DFT results

SevenNet-l3i5 (machine-learned potential) run on Zn2Cd2Se3Te (space group Pm) finished: lowest zone-center optical phonon frequency (negative if imaginary) = 23.21 cm⁻¹